Simulation summary

| formula | symmetry | case | theory | remark | result |
|---|---|---|---|---|---|
| (001)-oriented YPdAu2 surface | Pmmn, No. 59 | - | DFT (r2SCAN) | - | surface formation energy 1.02 J m-2 |
| Sr5Si7 | Cmcm, No. 63 | no spin | r2SCAN+rVV10 | - | V/N 24.9 A^3/atom |
| SbTeSe3 | P21/m | (10-1) surface | r2SCAN+rVV10 | perhaps lowered by a distortion | surface formation energy 0.21 J m-2 |
| Mg3CdSe4 | P-43m, No. 215 | - | DD-RSH-CAM with spin-orbit coupling | - | calculated energy by which the lowest direct gap exceeds the band gap with the DD-RSH-CAM functional 0.00 eV |